Computed values

Within r²SCAN, an In atom (bonded to 6 O; to 5 O without the defect; 2.50 Å from the defect) at interstitial H (charge -1; as a hydroxyl; nearest metals In at 2.5 Å, Ga at 2.5 Å, Ga at 2.6 Å, Zn at 2.6 Å and In at 3.1 Å) in low-density a-InGaZnO₄ model with ρ = 5.53 g·cm⁻³ (remark: not checked against measurements; a learned potential made the glass; metals trap two of the electrons, and in HSE06 such forms are almost never as stable as charge +1; includes a lasting rearrangement of the glass; without the cell's charged background, about 0.2 eV higher per unit of positive charge; with the core hole its sign may differ) is found to have an initial-state indium 1s core-electron binding energy minus its mean value in the film without defects of 0.09 eV and an initial-state indium 1s core-electron binding energy minus that of the same atom without the defect of 0.00 eV.